Simulation summary

Sc6As2P3S [P-1, no. 2], scandium-site zirconium (Zr_Sc) (next to 1 As, 3 P and 2 S), 1 in 18 by PBEsol => ΔE_sub 0.51 eV
Y2CBr2 [C2/m] by HSE06+D3 => cell parameter a 3.741 Å, c 29.66 Å, mass per unit volume 4.845 g/cm3, average nearest-neighbor distance 2.674 Å, mean nearest-neighbour (NN) distance of bromine for a coordination number of 3 2.886 Å
ZrTl4S4 [C2/m, no. 12], sulfur-site phosphorus (P_S) (2-fold site), 1 in 12 by r2SCAN (remark: doubtful: it includes the strain energy of another functional's geometry) => ΔE_sub 2.57 eV
Ag3GeS4 [I-42m, no. 121], neutral germanium vacancy (V_Ge), 32-atom cell, from the pure elements by r2SCAN => E_f 4.66 eV
copper disulfide (CuS2) [R-3m, no. 166], neutral antisite sulfur on the copper sublattice (S_Cu), 24-atom cell, Cu-rich by MS-PBEl (remark: doubtful: it includes the strain energy of another functional's geometry) => E_f 2.95 eV
Ba3SbO6 [R-3], Sn substituting for Sb, 1 in 4 by PBEsol => density of states N(E) averaged over approximately EF ± 0.4 eV 0.879 states/eV per atom
Zr4N [Pm-3m, no. 221] by r2SCAN => density of states N(E) averaged over approximately EF ± 0.4 eV 0.807 states/eV per atom
Pd2TeSe6 [P-31m], (0001) surface, 14.5 Å film by PBEsol => work function φ 5.11 eV
M-yttrium tantalate [C2/c, no. 15], tantalum-site germanium (Ge_Ta), 1 in 4 by PET-OMat-S+D3(BJ) (machine-learned potential) => ΔE_sub 5.96 eV
RhNaRb2Cl6(10-10) [P-3m1, no. 164], 12.0 Å film by SG4 => calculated minimum vertical band gap 1.926 eV
Nb2SSe3 [P-6m2, no. 187], neutral sulfur vacancy (V_S), 36-atom cell, from the pure elements by HSE06+D3(BJ) (remark: doubtful: it includes the strain energy of another functional's geometry) => E_f 2.47 eV
KAsSe2 [Cc], Cl substituting for Se (site 2 of 4), 1 in 16 by AM05 => net μ_spin per cell 1 Bohr magnetons, maximum site-projected spin moment 0.365 Bohr magnetons
Mn3RhTe8, neutral antisite rhodium on the manganese sublattice (Rh_Mn) in a sheet, 36-atom cell by HSE06 => density of states N(E) averaged over approximately EF ± 0.4 eV 0.254 states/eV per atom, spin polarisation of the electronic states near the Fermi level 48.35 %, net μ_spin per cell 24.27 Bohr magnetons, maximum site-projected spin moment 3.702 Bohr magnetons
Zn2SeTe [I-42d, no. 122] by r2SCAN => calculated minimum vertical band gap 1.734 eV [measured: ZnSe0.5Te0.5 (alloy, F-43m): band gap = 2.12 eV]
A15 Nb3Al [Pm-3n], Pd substituting for Al, 1 in 16 by AM05 => density of states N(E) averaged over approximately EF ± 0.4 eV 1.222 states/eV per atom
CrMoW, (100) slab, about 9 Å thick (on the ordered crystal's own axes) by HSE06 => density of states N(E) averaged over approximately EF ± 0.2 eV 0.559 states/eV per atom